Calculated properties

Formula & Space group & Case & Theory & Remark & Result & lab value \\
\hline
ordered Mg0.5Zn0.5SiO3 & Pbcn & - & DFT (r2SCAN) & - & cell volume per atom 11.0 Å³ per atom & - \\
B2 mercury(II) telluride & - & - & r²SCAN+rVV10, from the optical spectrum & - & plasma frequency of the Drude term 7.71 eV & - \\
B2 lithium aluminide & - & - & DFT (r2SCAN) & - & theoretical density 1.84 g/cm^3; cohesive energy 2.67 eV atom⁻¹; N(EF) 0.225 per eV per atom & LiAl (δ, cubic, Fd-3m): density = 1.725 g/cm³ \\
BeGeN2 & Pna21 & - & DFT (r2SCAN) & - & conduction-band effective mass 0.37 m_0 & - \\
NaGa2Ge2 & P-3m1 & - & DFT-PBE & - & theoretical density 4.43 g/cm^3; energy relative to competing phases 58 meV per atom; cohesive energy 2.81 eV atom⁻¹; N(EF) 0.28 per eV per atom & - \\
Cs2U2O7 (caesium diuranate) & C2/m & - & DFT (r2SCAN) & - & theoretical density 6.48 g/cm^3; energy relative to competing phases 7 meV per atom; cohesive energy 5.96 eV atom⁻¹ & - \\
HfGeTe4 & Cmc21 & - & r²SCAN+rVV10 & - & maximum eigenvalue of the hole effective-mass tensor 0.88 m_0; splitting between the top two valence bands at the VBM 0.30 eV; minimum CB to CB+1 separation ΔE_min around the CBM 0.00 eV; smallest separation ΔE_min to the next band for near-edge hole states 0.20 eV; mean in-plane effective mass of holes mh* 0.44 m_0 & - \\
LiBeF3 (lithium trifluoroberyllate) & Cc & - & r²SCAN+rVV10 & without LO-TO splitting & maximum zone-center phonon frequency (no LO-TO splitting) 977 cm⁻¹ & - \\
GaBO2Te & C2 & - & DFT (r2SCAN) & - & cell volume per atom 20.0 Å³ per atom & - \\
Sr4Al6O11Te & Cm & - & G0W0 with the Bethe-Salpeter equation (from r²SCAN) & - & energy of the lowest-lying direct excitonic state at the G₀W₀+BSE level 4.03 eV; calculated exciton binding energy included in the optical gap 1.12 eV & - \\
BeThO3 & P21/m & - & r²SCAN+rVV10 & - & net spin moment 0.00 Bohr magnetons per atom & - \\
LuTe (lutetium monotelluride) & P-6m2 & - & DFT (r2SCAN) & - & theoretical density 9.09 g/cm^3; cohesive energy 4.60 eV atom⁻¹; N(EF) 0.38 per eV per atom & - \\
Sn3TaS2 & R3m & wavelength: 633, thickness: 10 & DFT (r2SCAN) & - & C* (CIE L*C*h) 6; integrated solar absorptance A_sol of an optically flat surface 26 %; visible light transmittance of a 10 nm thick film 23 %; hyperbolic window width ΔE 0.63 eV & - \\
ScSn4Nb3O13 & P1 & - & DFT (r2SCAN) & - & theoretical density 5.50 g/cm^3; cohesive energy 5.92 eV atom⁻¹ & - \\
γ-gallium monoselenide & - & - & DFT (r2SCAN) & - & r2SCAN-calculated ε_inf 6.79 & GaSe (phase not stated): electronic permittivity = 7.443 (high frequency) \\
Na2Cr2O7 (sodium dichromate(VI)) & C2/m & - & hybrid DFT (HSE06) & - & calculated smallest valence-to-conduction band separation at the same k-point 4.01 eV & - \\
Li2PtIn & F-43m & - & phonons alone in r²SCAN, at 300 K & - & r2SCAN electron mean free path at 300 K 11.3 nm & - \\
PbI2 (plumbous iodide) & P42/nmc & - & hybrid DFT (HSE06) & - & calculated smallest valence-to-conduction band separation at the same k-point 2.69 eV & PbI2 (P-3m1): band gap = 2.4 eV \\
MgGe2As2S2 & R-3m & - & r²SCAN+rVV10 & - & theoretical density 4.06 g/cm^3; energy relative to competing phases 18 meV per atom; cohesive energy 3.77 eV atom⁻¹ & - \\
TiCu2Zn & Fm-3m & - & DFT (r2SCAN) & - & net spin moment 0.00 Bohr magnetons per atom & - \\
Na2TiO2S & C2/c & - & HSE06, of the electrons alone, at long wavelengths & - & birefringence 0.241; refr. index 1.847 & - \\
ordered Rb0.5Na0.5MgF3 & R3 & - & DFT-PBEsol & - & cell volume per atom 12.7 Å³ per atom & - \\
Li2CuVS4 & P-42m & - & r²SCAN+rVV10 & - & calculated EP at the smallest direct gap 0.01 eV & - \\
hexagonal LiSrPO4 & P63 & - & r²SCAN+rVV10 & - & cell volume per atom 12.8 Å³ per atom & - \\
BaTiO2S & P4mm & - & DFT (r2SCAN) & - & theoretical density 4.55 g/cm^3; cohesive energy 5.85 eV atom⁻¹ & - \\
CuPO2F2 & Cmcm & - & an optimally tuned hybrid (PBE-based) & - & tuned fraction of short-range exact exchange 34.5 %; WF spread Ω for the orbital used to tune the hybrid 1.43 Å² & - \\
Cs2SnF6 (cesium hexafluorostannate(IV)) & P-3m1 & - & hybrid DFT (HSE06) & - & net spin moment 0.00 Bohr magnetons per atom & - \\
ordered ZnGe0.5Si0.5Sb2 & I-4 & - & DFT (r2SCAN) & - & high-frequency relative permittivity 16.03 & - \\
TiO2 (titanium(IV) oxide) & P2/m & - & DFT (r2SCAN) & - & high-frequency relative permittivity 6.36; frequency of the lowest-lying optical mode 47 cm⁻¹; frequency of the highest optical mode at the Γ point (LO–TO splitting included) 887 cm⁻¹; max. principal BEC of Ti 7.81 e; refractive index for light polarised along the slowest principal axis 2.71 & TiO2 (rutile, P42/mnm): electronic permittivity = 7.33 (low temperature) \\
HfOsP & P-62m & - & DFT (r2SCAN) & - & net spin moment 0.00 Bohr magnetons per atom & - \\
BaMg2Sb2 & P-3m1 & temperature: 600, carriers: holes, doping: 19 & strained cells' stresses (r²SCAN+rVV10) & - & longitudinal elastic stiffness given to AMSET 78 GPa & - \\
Li7PbSi2 & R3m & - & DFT (r2SCAN) & - & cell volume per atom 17.4 Å³ per atom & - \\